{"compound": "monoclinic Pd₇ZnAs₂Te₂", "space_group": "C2/m, No. 12", "method": "PBEsol", "density of states within about 0.4 eV of the Fermi energy [states/eV per atom]": 0.442}
{"compound": "tetragonal TiRhCu", "space_group": "I4mm, No. 107", "method": "PBEsol", "remark": "doubtful: the cell is unstable against strain in DFT", "C11 [GPa]": 203.3, "C12 [GPa]": 220.3, "C13 [GPa]": 144.1, "C33 [GPa]": 290.8, "C44 [GPa]": 85.79}
{"compound": "LaInO3", "space_group": "P21/m", "system": "(010) surface, 6.1 Å film", "method": "HSE06", "CBM depth below vacuum [eV]": 2.1}
{"compound": "monoclinic ZrTi₂Se₆", "space_group": "C2/m, No. 12", "system": "sheet, 2 layers thick", "method": "vdW-DF3-opt1", "density of states within about 0.2 eV of the Fermi energy [states/eV per atom]": 0.227}
{"compound": "TiNb2Cu", "space_group": "P4mm", "system": "(110) surface, 9.2 Å film", "method": "LDA", "remark": "doubtful: it includes the strain energy of another functional's geometry", "E_surf [J m⁻²]": 2.3}
{"compound": "hexagonal Ni₃C", "space_group": "P6₃22, No. 182", "system": "neutral native C interstitial, 24 atoms per supercell", "method": "r²SCAN", "density of states within about 0.4 eV of the Fermi energy [states/eV per atom]": 0.501}
{"compound": "cubic Y₂C", "space_group": "Fd-3m, No. 227", "system": "(001) surface, 12.8 Å thick film", "method": "LDA", "density of states within about 0.2 eV of the Fermi energy [states/eV per atom]": 0.963}
{"compound": "orthorhombic Ru₃Co₅", "space_group": "Pmm2, No. 25", "method": "r²SCAN", "density of states within about 0.4 eV of the Fermi energy [states/eV per atom]": 1.042, "spin polarization near the Fermi level [%]": -26.80, "maximum site-projected spin moment [μ_B]": 1.941}
{"compound": "rhombohedral SrIrNiZn", "space_group": "R3m, No. 160", "system": "(11-20) surface, 6.3 Å thick film", "method": "HSEsol", "work function φ [eV]": 3.6}
{"compound": "monoclinic Ta₂CrS₅Se", "space_group": "Cm, No. 8", "system": "sheet, 2 layers thick", "method": "HSE06+D3(BJ)", "remark": "doubtful", "work function φ [eV]": 5.8}
{"compound": "monoclinic AlInGa₃P₅", "space_group": "Cm, No. 8", "method": "PBEsol", "remark": "doubtful", "electron effective mass [m0]": 0.36}
{"compound": "orthorhombic Ca₃RhCu", "space_group": "Pmmn, No. 59", "system": "(001) surface, 6.5 Å thick film", "method": "optB88-vdW", "work function φ [eV]": 3.5}